{"compound": "Hf2Ge", "space_group": "I4/mcm", "system": "potassium incorporated on the hafnium sublattice, substitution level 1/16", "method": "r2SCAN+SOC", "mean density of states in a window of roughly ±0.4 eV centred on E_F [states/eV per atom]": 0.598}
{"compound": "In9SnBi2", "space_group": "P4/mmm", "system": "neutral Sn-on-In antisite (site 3 of 4), 24-atom cell", "method": "PBEsol", "mean density of states in a window of roughly ±0.4 eV centred on E_F [states/eV per atom]": 0.518}
{"compound": "Li4OBr2", "space_group": "I4/mmm", "system": "(100) surface, 9.7 Å film", "method": "PET-OMat-S (machine-learned potential)", "specific surface energy [J/m2]": 0.34}
{"compound": "PtCo7", "space_group": "Fm-3m", "method": "MEAM (force field)", "mixing enthalpy (reference states: Co and Pt, both in space group Fm-3m) [meV/atom]": -13.21, "isotropic Poisson ratio (VRH)": 0.323, "speed of sound (longitudinal, polycrystalline) [km/s]": 5.617, "polycrystalline shear wave velocity [km/s]": 2.874, "Debye temperature (elastic) [K]": 417.7}
{"compound": "CuPdHfSi2", "space_group": "I-4m2", "system": "(100) facet, 5.6 Å thick layer", "method": "LDA", "remark": "doubtful: it includes the strain energy of another functional's geometry", "specific surface energy [J/m2]": 2.36}
{"compound": "SrPb2F6", "space_group": "Immm", "method": "SevenNet-l3i5+D3(BJ) (machine-learned potential)", "remark": "without LO-TO splitting", "highest-frequency Γ mode without LO–TO splitting [1/cm]": 330}
{"compound": "BaZrN2", "space_group": "I-42d", "method": "SevenNet-l3i5 (machine-learned potential)", "remark": "doubtful: it relaxed to a cell whose proportions differ from the given one's by over 8%", "bulk modulus B_0 [GPa]": 81}
{"compound": "wolframite-type ScNbO4", "space_group": "P2/c", "system": "Li substituting for Nb, 1 in 4", "method": "r2SCAN-L", "total spin moment m_s of the cell [μB]": 4, "largest on-site spin moment [μB]": 0.704}
{"compound": "AuYSrSe3", "space_group": "P21/m", "system": "(010) facet, 6.1 Å thick layer", "method": "optB88-vdW", "VBM depth below vacuum [eV]": 4.69}
{"compound": "RhZrMg2", "space_group": "F-43m", "method": "r²SCAN", "lattice parameter a [Å]": 6.609}
{"compound": "TiSnPtSe6", "space_group": "P312", "system": "sheet, 4 layers", "method": "r2SCAN+rVV10", "VBM depth below vacuum [eV]": 6.00}
{"compound": "Nb5Ta6", "space_group": "C2/m", "system": "neutral vacant niobium site (next to 3 Nb and 5 Ta), 33-atom supercell, Ta-rich conditions", "method": "r²SCAN", "formation enthalpy [eV]": 3.10}
{"compound": "Ti4Pb3SrO12", "space_group": "Amm2", "system": "gallium incorporated on the lead sublattice (site 1 of 3), substitution level 1/6", "method": "r²SCAN", "lattice parameter a [Å]": 7.659, "b lattice parameter [Å]": 7.632, "c lattice constant [Å]": 8.986, "average of the 4 shortest interatomic distances from the doping site [Å]": 2.024, "per-atom volume change ΔV/V_0 [%]": 1.949}
{"compound": "chalcopyrite cadmium germanium diarsenide", "space_group": "I-42d", "system": "gold incorporated on the germanium sublattice, substitution level 1/8", "method": "r2SCAN+D3(BJ)", "ΔE_sub [eV]": 1.77}
{"compound": "Al2In2NP3", "space_group": "P3m1", "system": "(11-20) facet, 7.7 Å thick layer", "method": "HSE06", "electron affinity [eV]": 3.92}
{"compound": "ZnMg3O4", "space_group": "Imm2", "system": "gallium incorporated on the zinc sublattice, substitution level 1/4", "method": "r2SCAN-L", "remark": "doubtful: it includes the strain energy of another functional's geometry", "ΔE_sub [eV]": 1.06}